Task: estimate the r2SCAN meta-GGA result for rhombohedral holmium oxyhydroxide (R3m) (remark: 4f moments left out).
Answer: net moment 0.00 μB per atom

Task: estimate the r2SCAN meta-GGA result for monoclinic Gd4O9Sc2 (C2/m).
Answer: largest atomic moment 6.85 μB, magnetisation 0.00 T and lead of parallel spins over the best other order -3 meV per magnetic atom

Q: What does rev-vdW-DF2 give for NaGeCl3 (R3c)?
A: The energy of formation is -1.35 eV per atom.

Task: estimate the r2SCAN+rVV10 result for tetragonal BrCl2CsSr (P4/mbm).
Answer: calculated least direct gap 5.04 eV

Task: estimate the r2SCAN meta-GGA result for orthorhombic Fe2H3MnO10Sn2 (Pmn2_1).
Answer: largest atomic moment 3.78 μB, magnetisation 0.00 T and lead of parallel spins over the best other order -126 meV per magnetic atom

Q: What does an optimally tuned hybrid (PBE-based) give for PdSi2Se5 (Cm)?
A: The tuned share of exact exchange at short range is 34.3 % and the spread of the Wannier function that it's tuned on is 2.42 Å².

Q: What does DFT (PBE) give for ZrOs2 (P63/mmc)?
A: The density is 15.40 g/cm³, the energy above competing phases is -27 meV/atom, the cohesive energy is 8.06 eV/atom and the states at Fermi level is 0.85 per eV per atom.

Task: estimate the r2SCAN meta-GGA result for orthorhombic Co2Y2Zn (Immm).
Answer: net moment 0.42 μB per atom

Task: estimate the r2SCAN meta-GGA result for ZrPdSi (Pnma).
Answer: bulk modulus 172 GPa

Q: What does rev-vdW-DF2 give for InSbSi2Se6 (R3)?
A: The calculated excess of a free layer's least direct gap over its band gap is 0.40 eV, the depth of a free layer's highest filled level below the vacuum's is 5.77 eV, the step in the vacuum level across a free layer is 0.00 eV, the calculated excess of a free layer's band gap over the crystal's is 0.16 eV and the net moment of a free layer is 0 μB per nm².

Q: What does r2SCAN meta-GGA give for orthorhombic CsNaO3Ru (Cmcm)?
A: The calculated band gap is 0.79 eV.

Q: What does r2SCAN meta-GGA give for tetragonal Br2ClLi2Tl (P-4m2)?
A: The net moment is 0.00 μB per atom.

Task: estimate the r2SCAN meta-GGA result for Ba10O (P-4).
Answer: volume 64.2 Å³ per atom

Q: What does HSE06 hybrid DFT give for tetragonal AsB2Sb (I-42d)?
A: The calculated least direct gap is 1.56 eV, the density is 5.81 g/cm³ and the energy above competing phases is 254 meV/atom.

Q: What does DFT (PBE) give for orthorhombic BaEr2S2Se3Sr (Cmc2_1) (remark: 4f moments left out)?
A: The net moment is 0.00 μB per atom.

Q: What does r2SCANh give for hexagonal LiMgSb (P6_3mc)?
A: The volume is 24.3 Å³ per atom.

Task: estimate the DFT (PBE) result for tetragonal H2MgO5P2 (I4_1).
Answer: net moment 0.00 μB per atom

Q: What does r2SCAN+rVV10 give for Zn2HfS4 (P-3m1)?
A: The energy of formation is -1.21 eV per atom.

Task: estimate the r2SCAN+rVV10 result for monoclinic MnRh3S6 (P2_1) (remark: the magnetic order is undecided).
Answer: largest atomic moment 3.62 μB, magnetisation 0.00 T, size of the spin polarisation at Fermi level 0.0 % and lead of parallel spins over the best other order -1 meV per magnetic atom

Task: estimate the r2SCAN+D4 result for rhombohedral Br3IrTe6 (R-3c).
Answer: density 5.70 g/cm³ and energy above competing phases 42 meV/atom

Q: What does derived from G0W0 from HSE06 give for hexagonal tantalum oxide dichloride (P6/mmm) (start: HSE06)?
A: The widening of HSE06's gap by G0W0 is 1.02 eV.

Q: What does r2SCAN+U give for tetragonal CoF6Pd2 (P4_2/mnm)?
A: The density is 5.37 g/cm³.

Task: estimate the r2SCAN meta-GGA result for tetragonal BCo2Mn (I-4).
Answer: largest atomic moment 2.98 μB, magnetisation 1.81 T, size of the spin polarisation at Fermi level 38 % and lead of parallel spins over the best other order 22 meV per magnetic atom

Task: estimate the a learned potential, which relaxed it where DFT didn't result for Na6C2O7 (P-6).
Answer: volume, as a learned potential alone relaxes it 12.73 Å³ per atom, formation energy, as a learned potential alone relaxes it -1.816 eV per atom and energy above rivals, as a learned potential alone relaxes it 36 meV per atom

Q: What does r2SCAN meta-GGA give for Cu4TiS4 (I-42m) (no spin)?
A: The density is 4.62 g/cm³ and the cohesive energy is 4.29 eV/atom.

Q: What does DD-r2SCANH give for orthorhombic K3NaS2 (Ibam)?
A: The excess of the least direct gap over the band gap by DD-r2SCANH is 0.00 eV.

Q: What does r2SCAN meta-GGA give for cubic perovskite BeH3Rb?
A: The bulk modulus is 51 GPa.

Task: estimate the r2SCAN meta-GGA result for Hf3Co4CuB2 (P4/mbm).
Answer: net moment 0.39 μB per atom

Q: What does DFT (PBE) give for tetragonal Ge2Mn2P (P-4c2)?
A: The net moment is 0.20 μB per atom.

Task: estimate the HSE06 hybrid DFT result for tetragonal K2LaNpO6 (I4/m).
Answer: calculated least direct gap 3.23 eV and density 5.51 g/cm³

Task: estimate the r2SCAN+rVV10 result for NaTlHg2F6 (R3).
Answer: net moment 0.00 μB per atom

Q: What does rev-vdW-DF2 give for orthorhombic Br7CsMo2 (Fmm2)?
A: The density is 5.06 g/cm³.